Calculated properties

tetragonal Ga2ZnCa3 in P4/mmm | r2SCAN | interband imaginary permittivity ε″ at 0.5 eV: 49 | interband imaginary permittivity ε″ at 0.75 eV: 23 | interband imaginary permittivity ε″ at 1 eV: 17 | interband imaginary permittivity ε″ at 1.25 eV: 14 | interband imaginary permittivity ε″ at 1.5 eV: 15 | interband imaginary permittivity ε″ at 2 eV: 8.5
Li2PbCdO4 in I-42m | HSE06 | theoretical band-gap energy: 2.0 eV
monoclinic VHgTlO5 in C2/c | r2SCAN shifted to the HSE06 gap | static index of refraction (electronic only): 2.18 | ion-clamped dielectric constant: 4.74 | refractive index n (λ = 589 nm): 2.28 | birefringence in the long-wavelength limit: 0.217 | Δn at 589 nm: 0.237 | photon energy at which the direct absorption coefficient reaches 1 μm⁻¹: 2.92 eV
Y2SbH3 in C2/m | r2SCAN | formation energy per atom: -0.9 eV/atom
triclinic SnFeF4 in P-1 | HSE06 | theoretical Eg (direct): 3.02 eV | theoretical band gap in the presence of spin-orbit coupling: 3.00 eV
rhombohedral PuLi3Se3 in R-3 | r2SCAN | largest spin magnetic moment in an atom-centered sphere: 4.82 Bohr magnetons
hexagonal HfMg15 in P-6m2 | r2SCAN | absorption cross section per particle volume (C_abs/V) for a small sphere immersed in water, 400 to 700 nm: 9.2 μm²/μm³ | absorption cross section per particle volume (C_abs/V) for a small sphere immersed in water, 700 to 1350 nm: 2.0 μm²/μm³
tetragonal Ru2YbGe2 in I4/mmm | r2SCAN | net magnetization: 0.0 Bohr magnetons per atom
La3Ni2P2N3 in I4/mmm | r2SCAN | ħω_p (intraband, unscreened): 3.14 eV | unscreened plasma energy (minimum over polarisation directions): 1.19 eV | energy of the lowest plasmon mode: 12.85 eV | fraction of incident sunlight absorbed by an opaque specimen: 63 % | VLT (10 nm film): 47 % | width of the hyperbolic region: 0.13 eV
tetragonal MnMg3Te4 in P-4m2 | r2SCAN+rVV10 | conduction-band effective mass: 2.00 m₀
cubic ZnPtMg4 in F-43m | r2SCAN | mean atomic volume: 19 A^3/atom
hexagonal AuSmGe in P63mc | r2SCAN | mean atomic volume: 22 A^3/atom